{"compound": "baddeleyite (ZrO2)", "system": "Fe substitutional on Zr, charge -1, spin 5/2, about C1 symmetry, nucleus: O with 2 Zr at 2.03 to 2.04 Å and 1 Fe at 2.05 Å, 2.05 Å from the atom with the most spin", "method": "DD-PBE0 on HSE06 geometries", "isotropic hyperfine parameter a for ¹⁷O [MHz]": -11.2, "anisotropic part b of the ¹⁷O hyperfine interaction (A∥ = a_iso + 2b) [MHz]": -3.59, "electric quadrupole interaction constant eQV_zz/h of O-17 [MHz]": -1.17, "∫(ρ↑ − ρ↓) dV over the atom's Voronoi cell [electrons]": 0.125}
{"compound": "alpha-quartz SiO2", "system": "defect pair of a C substitutional on Si and a P substitutional on Si, charge 0, spin 1/2, about C1 symmetry, nucleus: O with 1 C at 1.37 Å and 1 Si at 1.63 Å, 1.37 Å from the atom with the most spin", "method": "HSE06", "remark": "this charge is never the stable one", "isotropic hyperfine parameter a for ¹⁷O [MHz]": -16.2, "anisotropic part b of the ¹⁷O hyperfine interaction (A∥ = a_iso + 2b) [MHz]": -18.1, "electric quadrupole interaction constant eQV_zz/h of O-17 [MHz]": -9.24, "asymmetry parameter of the electric-field-gradient (EFG) tensor": 0.39, "∫(ρ↑ − ρ↓) dV over the atom's Voronoi cell [electrons]": 0.095, "site-projected net spin of s character (PAW sphere) [electrons]": 0.002}